With r2SCAN + Landauer transport, we obtain for the N impurity in the Σ19 (116)[1-10] symmetric tilt boundary of bcc molybdenum (interstitially segregated, 1.63 solute atoms per square nanometre) (remark: this method missed its lab check on pure metals' clean boundaries; may not be converged) an increase in resistance-area product over the clean boundary of -0.105 fΩ m², an ASR (area-specific resistance) of 0.746 fΩ m², an average reflection probability R of 48.0 % and a Landauer conductance divided by cross-sectional area of 0.6428 ×10¹⁵ S/m². Calculations on interstitial O at the asymmetric 53° (12 -10 -2 3)/(-4 -6 10 13) grain boundary in hcp Ru (rank 30 among 161 sites, lowest MLIP energy first, solute density 0.77 nm⁻²) with r2SCAN + Landauer transport (remark: this method missed its lab check on pure metals' clean boundaries) yield an increase in resistance-area product over the clean boundary of 0.028 fΩ m², an ASR (area-specific resistance) of 0.814 fΩ m², a R̄ (incident from the (12 -10 -2 3) grain) of 52.8 %, a R̄ (incident from the (-4 -6 10 13) grain) of 59.9 % and a Landauer conductance divided by cross-sectional area of 0.6920 ×10¹⁵ S/m². With r2SCAN + Landauer transport, we obtain for C at the Σ17 (410)[001] symmetric tilt grain boundary in fcc Cu (interstitially segregated, 3.79 solute atoms per square nanometre) (remark: this method missed its lab check on pure metals' clean boundaries; may not be converged) an increase in resistance-area product over the clean boundary of 0.41 fΩ m², an ASR (area-specific resistance) of 0.539 fΩ m², an average reflection probability R of 38.0 % and a Landauer conductance divided by cross-sectional area of 0.7051 ×10¹⁵ S/m². Calculations on Mg substituting for Al at the Σ3 (112)[1-10] symmetric tilt grain boundary in CsCl-type RuAl (1.15 solute atoms per nm²) with LAK + Landauer transport (remark: the same calculation in r2SCAN missed its lab check on pure metals' clean boundaries; may not be converged) yield an increase in resistance-area product over the clean boundary of 0.024 fΩ m², an ASR (area-specific resistance) of 0.721 fΩ m², an average reflection probability R of 49.6 % and a Landauer conductance divided by cross-sectional area of 0.6873 ×10¹⁵ S/m². Calculations on substitutional Al on the Ni site at the 52.2° Σ75 (3 -4 0)/(2 -11 10) asymmetric grain boundary in CsCl-type NiAl (6.5 antisites per square nanometer, most stable of the structures examined) with PBEsol + Landauer transport (remark: the same calculation in r2SCAN missed its lab check on pure metals' clean boundaries; includes any change in the boundary's own structure; may depend on the cell's size; may not be converged) yield an increase in resistance-area product over the clean boundary of 0.246 fΩ m². Calculations on Cl-decorated Σ11 (113)[1-10] STGB of FCC Ir (substituted for Ir, areal solute concentration 1.17 atoms/nm²) with LAK + Landauer transport (remark: the same calculation in r2SCAN missed its lab check on pure metals' clean boundaries; may not be converged) yield an increase in resistance-area product over the clean boundary of 0.067 fΩ m², an ASR (area-specific resistance) of 0.365 fΩ m², an average reflection probability R of 42.2 % and a Landauer conductance divided by cross-sectional area of 1.157 ×10¹⁵ S/m². Calculations on F solute at the 52.2° asymmetric (3 -4 0)/(2 -11 10) boundary, Σ75, in FCC Rh (lowest arrangement found, 3.69 solute atoms per nm²) with PBEsol + Landauer transport (remark: the same calculation in r2SCAN missed its lab check on pure metals' clean boundaries; the solute changed the boundary's structure) yield an increase in resistance-area product over the clean boundary of 0.12 fΩ m², an ASR (area-specific resistance) of 0.544 fΩ m², a R̄ (incident from (3 -4 0) grain) of 56.0 %, a R̄ (incident from (2 -11 10) grain) of 55.5 % and a Landauer conductance divided by cross-sectional area of 1.025 ×10¹⁵ S/m².